Calculated properties

Crystal & System & Method & Remark & Result \\
\hline
bare TiN(100) & reaction SiMe2(nOct)(NMe2) → C12H28NSi* + H* (by C-H scission, on the surface's metal atoms; SiMe2(nOct)(NMe2) = (dimethylamino)dimethyl(octyl)silane), 1.78 nm² cell, gas at 10 Pa & transition-state theory on optB88-vdW//r²SCAN+rVV10 & r2SCAN+rVV10 missed its lab check on sticking probabilities; assumes that the H is carried off; crowded by its periodic images; with estimated vibrations & log10 of the net rate per site in s⁻¹ at 150 °C, for this reaction in the absence of competing ones -6.8; log10 of the net rate per site in s⁻¹ at 250 °C, for this reaction in the absence of competing ones -3.2; log10 of the net rate per site in s⁻¹ at 350 °C, for this reaction in the absence of competing ones -2.9; log10 of the net rate per site in s⁻¹ at 450 °C, for this reaction in the absence of competing ones -3.1 \\
amorphous Si3N4 with 4.3 NH2 and 4.3 NH per nm² & reaction [C6H5O]* + HfCl4 → Cl* + [C6H5O]HfCl3 at a full inhibitor layer of phenol (bound by phenol → C6H5O* + H*; 1.7 per nm²), less one molecule per cell,, 1.16 nm² cell, gas at 10 Pa & transition-state theory on HSE06-D3(BJ)//r²SCAN+rVV10 & not checked against measurements; an unconfirmed saddle; its edge-sharing tetrahedra may be unusually reactive; one patch of a glass that a learned potential made; the slab has a lower form; with estimated vibrations & log10(k/s⁻¹) from the adsorbed state at 250 °C -10.0 \\
clean Ru(0001) surface & reaction Ru(tmm)(CO)3 → C7H5O3Ru* + H* (by C-H scission; Ru(tmm)(CO)3 = tricarbonyl(trimethylenemethane)ruthenium) at a full inhibitor layer of butylsilane (bound by SiH3(nBu) → SiC4H10* + H2; 6.3 per nm²), less one molecule per cell,, 1.57 nm² cell, gas at 10 Pa & transition-state theory on optB88-vdW//r²SCAN+rVV10 & not checked against measurements; from a constrained structure, not a true saddle; the final products' energy is unknown; the inhibitors move aside, over an unknown barrier; the reference layer relaxed to a lower form; with estimated vibrations & log10 of the net rate per site in s⁻¹ at 150 °C, for this reaction in the absence of competing ones -57.2; log10 of the net rate per site in s⁻¹ at 250 °C, for this reaction in the absence of competing ones -46.5; log10 of the net rate per site in s⁻¹ at 350 °C, for this reaction in the absence of competing ones -39.2 \\
bare W(110) & reaction MoCl5 → MoCl4* + Cl* at a full inhibitor layer of phenol (bound by phenol → C6H5O* + ½ H2; 2.7 per nm²), 1.48 nm² cell & r²SCAN+rVV10 & not checked against measurements; a higher saddle may lie on the way; the inhibitors move aside, over an unknown barrier & ΔE$_{TS}$ (vs. separated reactants) -0.97 eV; activation energy E$_{a}$ referenced to the adsorbed state 1.18 eV; ΔE$_{TS}$, inhibited minus uninhibited surface, each at its best site 5.79 eV \\
a-HfO$_{2}$ slab with 6.7 surface OH per nm² & tetrakis(dimethylamido)hafnium adsorbed on a full inhibitor layer of 1-octanethiol (bound by OctSH + OH* → C8H17S* + H2O; 4.2 per nm²), less one molecule per cell,, 1.19 nm² cell & transition-state theory on r²SCAN+rVV10 & not checked against measurements; one patch of a glass that a learned potential made; with estimated vibrations & lg(k$_{des}$/s⁻¹), molecular desorption, T = 150 °C 11.8 \\
amorphous SiO2 with 4.1 OH per nm² & reaction O-H* + Mn(iPr-amd)2 → O-Mn(iPr-amd)* + HiPr-amd (Mn(iPr-amd)2 = bis(N,N'-diisopropylacetamidinato)manganese), 1.45 nm² cell, gas at 10 Pa & transition-state theory on HSE06-D3(BJ)//r²SCAN+rVV10 & r2SCAN+rVV10 missed its lab check on sticking probabilities; an upper limit; no saddle was found; one patch of a glass that a learned potential made; the slab has a lower form & log10 of the net rate per site in s⁻¹ at 150 °C, for this reaction in the absence of competing ones 4.1; log10 of the net rate per site in s⁻¹ at 250 °C, for this reaction in the absence of competing ones 4.1; log10 of the net rate per site in s⁻¹ at 350 °C, for this reaction in the absence of competing ones 4.1; log10 of the net rate per site in s⁻¹ at 450 °C, for this reaction in the absence of competing ones 4.0 \\
clean Cu(111) surface & reaction [C6H6N]* + TiI4 → I* + [C6H6N]TiI3 at a full inhibitor layer of aniline (bound by aniline → C6H6N* + ½ H2; 5.4 per nm²), 1.48 nm² cell & rev-vdW-DF2//r²SCAN+rVV10 & not checked against measurements; a lower path may exist; from a constrained structure, not a true saddle & ΔE$_{TS}$ (vs. separated reactants) 5.92 eV; activation energy E$_{a}$ referenced to the adsorbed state 6.36 eV \\